| Crystal | Symmetry | Functional | Result |
|---|---|---|---|
| Sm2Tc2O7 | Fd-3m | DFT (r2SCAN) | elastic shear modulus 97.8 GPa; Young's modulus E 253 GPa; Poisson's ratio ν 0.29; density 7.28 g/cc; inverse volume compressibility 201 GPa; elastic anisotropy index Aᵁ 0.05 |
| C2 K1 Pt1 Rb1 | P3m1, trigonal | r²SCAN shifted to the HSE06 gap | n(E ⊥ c) at 589 nm 2.04; refractive index along the c axis at 589 nm 4.37 |